Relaxed structures from a DFT study of the aqueous cleavage of the Ge-Ge bond of Ge(OH)2F-GeH3 (a cluster model of germanium) by OH⁻; 3 further explicit waters

They can include metastable forms and fragments. Learned potentials proposed many of the starting structures.

The reactants' complex (1 F, 2 Ge, 12 H and 6 O atoms, charge -1, singlet), relaxed in B3LYP-D4 in a continuum of water:
21
pbc="F F F"
O 0.818 0.435 1.466
Ge 0.221 -1.17 1.218
O -1.587 -1.244 1.261
F 0.526 -2.095 2.755
Ge 1.187 -2.51 -0.579
O -0.565 0.702 -2.216
O -0.969 2.337 1.718
O -2.453 0.971 -0.178
O 1.639 1.453 -0.8
H 1.375 1.049 0.092
H -1.825 0.895 -0.936
H 1.101 -4.002 -0.212
H 0.393 -2.251 -1.871
H 2.656 -2.101 -0.779
H 0.272 0.959 -1.748
H -0.261 1.616 1.654
H -0.539 3.145 1.403
H -1.993 1.573 0.456
H -1.97 -0.495 0.737
H -0.469 -0.249 -2.378
H 2.443 0.982 -1.064

The products' complex (1 F, 2 Ge, 12 H and 6 O atoms, charge -1, singlet), relaxed in B3LYP-D4 in a continuum of water:
21
pbc="F F F"
O -0.472 -0.088 1.197
Ge 1.303 -0.067 0.803
O 2.092 -1.631 0.348
F 1.651 -0.469 2.634
Ge -1.788 -2.541 -1.149
O 2.267 1.449 0.998
O 1.001 0.401 -0.972
O 0.036 2.866 -1.462
O -1.972 2.116 0.381
H -0.594 -0.325 2.129
H 2.346 -2.107 1.154
H -0.881 -3.208 -0.103
H -2.424 -3.622 -2.042
H -0.949 -1.598 -2.031
H 2.595 1.5 1.909
H 0.662 3.5 -1.081
H 0.442 1.973 -1.293
H -1.346 2.5 -0.271
H -2.895 -1.738 -0.448
H -1.488 1.323 0.706
H 0.414 -0.236 -1.407

An intermediate (1 F, 2 Ge, 12 H and 6 O atoms, charge -1, singlet), relaxed in B3LYP-D4 in a continuum of water:
21
pbc="F F F"
O 1.227 -0.314 -1.049
Ge 0.418 -0.951 0.465
O 0.311 0.267 1.835
F 2.25 -1.327 1.115
Ge -0.09 -3.309 0.819
O -1.24 -0.355 -0.256
O -2.017 1.65 -1.852
O 0.7 2.3 -1.767
O 0.408 2.927 0.977
H 2.181 -0.467 -0.959
H 1.1 0.16 2.39
H 0.228 -3.689 2.278
H -1.573 -3.614 0.528
H 0.791 -4.159 -0.118
H -1.979 -0.695 0.269
H -1.765 0.909 -1.232
H -2.536 2.263 -1.31
H -0.269 2.216 -1.913
H 0.962 1.375 -1.542
H 0.541 2.81 0.011
H 0.351 2.003 1.311

An intermediate (1 F, 2 Ge, 12 H and 6 O atoms, charge -1, singlet), relaxed in B3LYP-D4 in a continuum of water:
21
pbc="F F F"
O 0.503 -1.867 -1.501
Ge 0.194 -0.249 -2.122
O -1.503 0.123 -2.431
F 0.9 -0.273 -3.735
Ge 2.505 -0.09 1.428
O -0.824 2.361 0.488
O 0.978 1.055 -1.224
O -2.44 0.21 0.144
O -0.733 -1.865 0.895
H 0.077 -1.959 -0.6
H -1.994 0.159 -1.57
H 1.382 -0.787 2.343
H 3.494 -1.344 1.469
H 3.194 0.677 2.649
H -0.377 2.383 1.348
H 1.561 0.707 -0.463
H -1.956 1.042 0.388
H -3.358 0.332 0.431
H -0.153 1.989 -0.13
H -0.06 -1.454 1.471
H -1.39 -1.15 0.721

An intermediate (1 F, 2 Ge, 12 H and 6 O atoms, charge -1, singlet), relaxed in B3LYP-D4 in a continuum of water:
21
pbc="F F F"
O -0.579 -1.979 -2.26
Ge 0.757 -1.104 -1.446
O 0.703 0.696 -1.363
F 1.795 -1.064 -2.984
Ge 0.75 0.548 2.707
O -1.087 2.272 -0.003
O 2.011 -1.977 -0.51
O -2.654 0.039 -0.028
O -0.343 -1.194 0.188
H -0.366 -2.105 -3.199
H 1.186 1.085 -2.109
H 2.252 1.024 2.963
H 0.163 2.036 2.562
H 0.372 0.41 4.252
H -0.726 2.288 0.902
H 2.801 -2.108 -1.059
H -3.187 -0.046 0.778
H -2.234 0.936 0.027
H -0.414 1.758 -0.511
H -1.266 -0.792 0.093
H 0.068 -0.722 1.003
